Crystal	Space group	System	Theory	E_f [eV]
Sn₂Si₅C₂Ge₅	P1, No. 1	neutral Ge-on-Si antisite defect (site 3 of 5), 28-atom supercell, referenced to the pure elements	DFT-PBEsol	0.30
NiB	C2/c	neutral B-on-Ni antisite, 32-atom cell, B-rich	r²SCAN+rVV10	1.66
Pd6BiO8	Fm-3m	neutral Pd vacancy, 30-atom cell, from the pure elements	MACE-MPA-0 (machine-learned potential)	1.48
MgLaPt	P31m, No. 157	neutral interstitial C atom, 27-atom supercell, referenced to the pure elements	DFT-PBEsol	1.36